formula	space group	functional	computed band gap [eV]	measured
zinc aluminum sulfide (ZnAl$_2$S$_4$)	Cc, no. 9	r2SCAN	3.57	ZnAl2S4 (spinel, Fd-3m): band gap = 3.42 eV
Au$_3$AlO$_4$	P$\bar{1}$, no. 2	r2SCAN	0.22	-
LaBiO$_2$	P$\bar{3}$, no. 147	r2SCAN+rVV10	0.00	-
BiSnGeO$_5$	P1, no. 1	r2SCAN+rVV10	1.04	-
BiRuTaO$_7$	P2$_1$, no. 4	r2SCAN+rVV10	0.00	-
W$_6$B	C2/m, no. 12	r2SCAN	0.00	-
HfFeGa	P-62m	r2SCAN	0.00	-
titanium(IV) oxide (TiO$_2$)	I$\bar{4}$2d, no. 122	DD-r2SCANH	6.22	TiO2 (phase not stated): band gap = 3.04 eV
RhSbSe	P213	G0W0 with spin-orbit coupling	1.28	-
MnBr2	P-3m1	r2SCAN+U+rVV10	3.39	-
CuMg4V2O10	C2	r2SCANh	1.68	-
IrTeO$_6$	R$\bar{3}$, no. 148	HSE06	1.01	-